Calculated properties

NaCl-type LaSe, biaxial ε∥ = +1%, (001) plane by DFT (PBEsol) → crystal density 6.518 g/cm^3, avg. NN distance rNN 3.004 Å, shortest center-to-vertex distance in the Se coordination polyhedron 3.004 Å, d_max from Se to its first coordination shell 3.040 Å, ε⊥ (normal to the (001) plane) -0.192 %
rock-salt CaS in Fm-3m, at 1 GPa by GW (G₀W₀@PBE) → computed Eg^dir 4.914 eV [experimental value: CaS (NaCl type, Fm-3m) at ambient pressure: smallest direct gap = 5.34 eV (single crystal, 2 K, direct gap at X point)]